DFT results

According to HSE, the (100) surface of TiPd7 in I4/mmm (3.9 Å film) has a computed energy band gap of 0.0 eV.
According to PET-OMat-S (machine-learned potential), orthorhombic AlPtNi in Pnma, No. 62 has a G_Hill of 63.44 GPa, an aggregate Young's modulus Y (VRH) of 170.8 GPa, a frequency of the highest optical mode at Γ in the computed cell of 334.2 cm⁻¹, a mixing enthalpy with respect to Pnma Ni2Al and Pnma Pt2Al of -46.08 meV/atom, a Poisson's ratio from the Hill-averaged bulk and shear moduli of 0.346 and a longitudinal wave velocity of the polycrystalline aggregate of 4.807 km s⁻¹.
At the r²SCAN+rVV10 level, Cu substituting for Ir (site 1 of 2) in TaIr in Pmma (1 in 12) shows a density of states within about 0.4 eV of the Fermi energy of 0.720 states/eV per atom.
According to rev-vdW-DF2, a sheet of rhombohedral SnZnO3 in R3m, No. 160 (1 layer) has a computed energy band gap of 0.0 eV. When SnZnO3 (phase not stated) is measured, the band gap is 3.5 eV (1e+20 carriers per cm³).
According to HSE12s, the (100) facet of tetragonal Zn2Pt2Ba in I4/mmm, No. 139 (8.6 Å film) (remark: doubtful: it includes the strain energy of another functional's geometry) has a surface energy γ of 0.9 J m⁻².
At the SCAN+rVV10 level, a substitutional I impurity at the Se site (I_Se) (next to 3 Hf) in monoclinic TiHf3Se6Te2 in P2/m, No. 10 (1 in 24) (remark: doubtful: it includes the strain energy of another functional's geometry) shows a ΔE_sub of 0.4 eV.
At the HSE level, the (10-10) facet of trigonal CoIr in P-3m1, No. 164 (6.9 Å film) shows a WF of 5.0 eV.
At the HISS level, the (010) surface of Y4N2S2Se in C2/m (3.8 Å film) shows a computed energy band gap of 3.5 eV.
According to MS-PBEl, the neutral Al vacancy (V_Al) (site 3 of 3) in tetragonal Al4GaAu3La2 in P-4m2, No. 115 (30-atom cell, from the pure elements) (remark: doubtful: it includes the strain energy of another functional's geometry) has a defect formation enthalpy ΔHf of 1.7 eV.
According to BEEF-vdW, Cd substituting for Cu (next to 8 Au and 4 Zn) in Au4Cu3Zn in C2/m (1 in 12) has a density of states within about 0.4 eV of the Fermi energy of 0.296 states/eV per atom.
According to rev-vdW-DF2, tetragonal Zn4Rh5Si in P4/mmm, No. 123 has a density of states within about 0.2 eV of the Fermi energy of 0.423 states/eV per atom.
At the DFT-LDA level, the (110) facet of cubic AlMoWTi in F-43m, No. 216 (8.8 Å film) shows a density of states within about 0.2 eV of the Fermi energy of 0.777 states/eV per atom.
According to MACE-MPA-0 (machine-learned potential), the (11-20) facet of trigonal U2SbN2 in P-3m1, No. 164 (5.7 Å film) has a surface energy γ of 1.1 J m⁻².
At the HSE level, a substitutional O impurity at the N site (O_N) (site 5 of 6) in trigonal TaZr2Hf3N6 in P3m1, No. 156 (1 in 24) (remark: doubtful: it includes the strain energy of another functional's geometry) shows a ΔE_sub of -0.8 eV.
At the r²SCAN+SOC level, the (11-20) facet of hexagonal ZnPtBa in P-6m2, No. 187 (8.8 Å film) shows a computed energy band gap of 0.0 eV.
According to rev-vdW-DF2, the (100) facet of orthorhombic Ga2PdHf in Pnma, No. 62 (6.5 Å film) has a computed energy band gap of 0.0 eV.
At the PBEsol+D3(BJ) level, rhombohedral Zn2Cd3S2Se3 in R3m, No. 160 (remark: doubtful: it includes the strain energy of another functional's geometry) shows a formation enthalpy of -0.5 eV per atom.
According to r²SCAN, the (100) facet of tetragonal ZnNi2Mn in I4/mmm, No. 139 (7.5 Å film) (remark: doubtful: it includes the strain energy of another functional's geometry) has a surface energy γ of 2.0 J m⁻².
According to r²SCAN, cubic BiAuSr in F-43m, No. 216 has a density of states within about 0.4 eV of the Fermi energy of 0.122 states/eV per atom, a G_Hill of 17.84 GPa, an aggregate Young's modulus Y (VRH) of 47.81 GPa, a stiffness matrix element C11 of 84.19 GPa, a stiffness matrix element C12 of 32.52 GPa and a stiffness matrix element C44 of 13.87 GPa.
At the DFT-LDA level, orthorhombic Al2PdCaGe in Fmm2, No. 42 shows a computed energy band gap of 0.0 eV.
At the WC level, a substitutional Bi impurity at the Ge site (Bi_Ge) (next to 6 Hf and 3 Pd) in trigonal PdHfGe in P31m, No. 157 (1 in 9) shows a density of states within about 0.4 eV of the Fermi energy of 0.376 states/eV per atom.
At the MS0 level, ScZrFeGe2 in C2/m shows a density of states within about 0.4 eV of the Fermi energy of 0.634 states/eV per atom.
At the optPBE-vdW level, a substitutional vanadium impurity at the Ti site in tetragonal ZnPd2Ti in I4/mmm, No. 139 (1 in 8) (remark: doubtful: it includes the strain energy of another functional's geometry) shows a ΔE_sub of 1.1 eV.
At the DFT-LDA level, a substitutional Bi impurity at the Ca site (Bi_Ca) in orthorhombic TiCaO3 in Pnma, No. 62 (12.5% Bi) (remark: doubtful) shows a net spin magnetisation per cell of 0.000 μB and a maximum spin magnetic moment on a single atom of 0.000 μB.
According to GGA-PBEsol, the (110) facet of cubic CuNiYLa in F-43m, No. 216 (7.3 Å film) has a surface energy γ of 1.0 J m⁻².
According to SOGGA, the (11-20) surface of CdHg2Zn2Se5 in R3m (8.4 Å film) (remark: doubtful: it includes the strain energy of another functional's geometry) has a surface energy γ of 0.3 J m⁻².
According to HSE, monoclinic HgMgSe2 in Cm, No. 8 has a computed energy band gap of 1.5 eV.
According to r²SCAN+SOC, the (010) facet of orthorhombic In2ZnPdPt2Hf3 in Amm2, No. 38 (12.9 Å film) has a WF of 4.3 eV.
According to DFT-LDA, tetragonal CuPd2Mg in I4/mmm, No. 139 has a density of states within about 0.4 eV of the Fermi energy of 0.239 states/eV per atom.
According to HSE12s, the (010) facet of monoclinic SnNaF2Br in P21/m, No. 11 (8.1 Å film) has a computed energy band gap of 4.2 eV.
At the HSE level, Ni5Cu in P-6m2 (remark: doubtful: it includes the strain energy of another functional's geometry) shows a formation enthalpy of 0.0 eV per atom.
At the r²SCAN level, a substitutional Sb impurity at the S site (Sb_S) in hexagonal Ti2N2S in P63/mmc, No. 194 (1 in 6) shows a density of states within about 0.4 eV of the Fermi energy of 0.153 states/eV per atom.